First-principles data

optB88-vdW//r2SCAN+rVV10 predicts that the reaction ZnEt2 → C4H9Zn* + H* (by C-H scission; ZnEt2 = diethylzinc) at a full inhibitor layer of (dimethylamino)trimethylsilane (bound by SiMe3(NMe2) → SiC5H14N* + ½ H2; 2.0 per nm²) on bare (110) face of molybdenum (1.54 nm² cell) (remark: not checked against measurements; other bonds change too; the inhibitors move aside, over an unknown barrier) has a reaction energy to the adsorbed products, relative to the separated reactants of -2.34 eV.
rev-vdW-DF2 gives the band of the symmetric Si-N stretch of NH bonded to two Si (one mode per cell) on a-Si2N2O surface (1.7 NH2 nm⁻², 3.4 OH nm⁻², 3.4 NH nm⁻²) (1.2 nm² cell) (remark: such values missed their lab check in r2SCAN+rVV10; one small patch, and a learned potential made the glass; less sure, as it couples to atoms that were held) a harmonic vibrational wavenumber ν̃ of 781 cm⁻¹.
DFT (LDA) predicts that t-phase ZrO2 (P42/nmc) with 6.25% Gd (cation-site basis) and 1.56% compensating O vacancies (O-site basis) (clamped to the polar phase's (001) plane at +3% biaxial strain, in its own lowest orientation, one quasi-random Zr30Gd2O63 cell) (remark: the same calculation in r2SCAN+rVV10 missed its lab check; the tetragonal cell is distorted, and is tetragonal only on average) has a relative energy with respect to the ferroelectric Pca2_1 film of -5.6 meV per formula unit.
PBEsol on HSE06 geometries predicts that C on Si's site next to Zn on Si's site in diamond cubic Si in Fd-3m (charge -1, spin 1/2, about Cs symmetry, nucleus: Si with 4 Si at 2.35 to 2.36 Å, 3.88 Å from the atom with the most spin, mean of 2 alike) (remark: the isotropic part lacks core polarization) has an isotropic ²⁹Si hyperfine parameter A_iso of -7.98 MHz and a silicon-29 dipolar hyperfine coupling constant (A∥ − A_iso)/2 of -2.49 MHz.
CCSD(T)//ωB97X-D3(BJ) predicts that the gas-phase dissociative ionization e⁻ + ZrEtCl → ZrCl + C2H5⁺ + 2 e⁻ (remark: not checked against measurements; a ground state's spin is unsure) has an E_th (thermochemical, 0 K) of 11.17 eV.
DFT-r2SCAN predicts that the Si-rich antiphase boundary on (0 0 1) with displacement vector 1/3[0 0 -1] in C11b WSi2 has an excess volume per area (against the perfect crystal with as many atoms) of -0.01 Å, a shortest Si–Si interatomic distance of 2.54 Å, a nearest-neighbour Si–W spacing (minimum) of 2.58 Å and a shortest W–W interatomic distance of 3.21 Å.
r2SCAN+rVV10 gives the reaction RuO4 → RuO3* + O* at a full inhibitor layer of butanoic acid (bound by nPrCOOH → C4H7O2* + ½ H2; 6.1 per nm²), less one molecule per cell, on bare (111) face of copper (1.48 nm² cell) (remark: the inhibitors move aside, over an unknown barrier) a reacting Ru-O distance at the transition state of 2.59 Å, a reacting Ru-Cu distance at the transition state of 2.55 Å and a reacting O-Cu distance at the transition state of 1.89 Å.
ωB97M-V/SMD//B3LYP-D4 predicts that the aqueous cleavage of the Si-N bond of Si(NH2)2F-NHSiH3 (a cluster model of silicon nitride) by F⁻ (6 further explicit waters, etchant at 1 mol/L, associative path) (remark: this method missed its lab check) has a ΔE(IM3, adduct) relative to separated reactants of -95.6 kJ/mol, an electronic energy of the fourth transition state relative to the separated reactants (2 H transfers) of -32.0 kJ/mol, an electronic energy of the fourth intermediate (an adduct) with respect to the isolated reactants of -78.5 kJ/mol, an electronic energy of the fifth transition state relative to the separated reactants (Si-F forms and H transfer) of -27.8 kJ/mol, an electronic energy ΔE of intermediate 5 (adduct) with respect to the free reactants of -86.0 kJ/mol and an electronic energy of the sixth transition state relative to the separated reactants (H transfer) of -67.3 kJ/mol.